Computed values

tetragonal Zn7CuO8 (P4/mmm); DFT-HSE06 (remark: doubtful); theoretical band gap: 1.00 eV
InGaS3 (Cmc21); r2SCAN+D3(BJ); longest distance from In to its first shell of neighbours: 2.676 Å
monoclinic Mn2Au5 (C2/m), treated as non-magnetic; DFT (LDA); density of states within about 0.4 eV of the Fermi level: 0.934 states/eV per atom; energy relative to the ferromagnetic start: 641.0 meV per Mn atom
hexagonal Mn4SnSb3 (P-6m2), FM configuration; DFT-PBEsol; net magnetic moment: 1.38 μB per atom